First-principles data

Pb2SnHgTe4 (space group P4/mmm), +1.5% biaxial strain in the (110) plane by PET-MAD-S 1.6 (machine-learned potential) => energy relative to the unstrained cell 4.054 meV/atom, mean in-plane stress, positive in tension 1.260 GPa
ordered Hf0.5Zr0.5SSe (space group P-3m1, no. 164), +3% uniaxial deformation along [1-100] by r²SCAN+rVV10 => volume 24 Å³ per atom
Ta2Nb4AsP5 (space group Cm, no. 8) by DFT-PBE => formation energy -1.0 eV per atom
ordered EuS0.5Te0.5 (space group P4/mmm, no. 123) by DFT-PBE (remark: doubtful) => density of states within about 0.2 eV of the Fermi level 0.671 states/eV per atom, spin polarisation near the Fermi level 84.44 %